thortveitite-type indium germanate in C2/m, no. 12
functional: DFT-r2SCAN
B/G: 2.78
longitudinal speed of sound: 6.26 km s⁻¹
transverse elastic wave velocity v$_{t}$: 3.08 km s⁻¹
mean acoustic wave velocity: 3.46 km s⁻¹
Debye temperature θ$_{D}$: 439 K
minimum lattice thermal conductivity: 1.3 W/(m·K)

La$_{2}$O$_{4}$ in Immm, no. 71
functional: DFT-r2SCAN
B/G: 3.48
longitudinal speed of sound: 4.86 km s⁻¹
transverse elastic wave velocity v$_{t}$: 2.22 km s⁻¹
mean acoustic wave velocity: 2.50 km s⁻¹
Debye temperature θ$_{D}$: 292 K
minimum lattice thermal conductivity: 0.80 W/(m·K)